compound & symmetry & theory & remark & result & expt. \\
\hline
Mg4HfZrTi2O12 & R3 & TPSS & - & direction-averaged hole mass mh (harmonic mean) 3.177 m_e & - \\
SrMg3C8 & Cm & BEEF-vdW & doubtful & direction-averaged hole mass mh (harmonic mean) 5.314 m_e & - \\
MgBi2Te4 & R-3m & r2SCAN+rVV10 & - & direction-averaged hole mass mh (harmonic mean) 0.357 m_e & - \\
ordered Al1.5Ga0.5Te5 & P1 & rVV10 & doubtful: it relaxed to a cell whose proportions differ from the given one's by over 8% & direction-averaged hole mass mh (harmonic mean) 0.588 m_e; G_Hill 12.96 GPa; modulus of elasticity (Hill average) 32.44 GPa; Γ-point frequency of the computational cell's topmost phonon branch 343.4 cm⁻¹; formation energy referenced to the C2/m phases of Al2Te5 and Ga2Te5 0.455 meV per atom; Poisson's ratio (Hill) 0.251 & - \\
RbMgAgTe2 & I-4m2 & r2SCAN+SOC & doubtful & direction-averaged hole mass mh (harmonic mean) 0.864 m_e & - \\
ZnGeP2 & C2 & GLLB-SC & - & direction-averaged hole mass mh (harmonic mean) 0.190 m_e & ZnGeP2 (chalcopyrite, I-42d): hole mass = 0.5 m_e \\
Ca3SnPb2Hg3O6Cl6 & Cm & HLE16 & doubtful & direction-averaged hole mass mh (harmonic mean) 1.786 m_e & - \\
B5P2AsSb2 & Imm2 & OFR2 & - & direction-averaged hole mass mh (harmonic mean) 0.238 m_e & - \\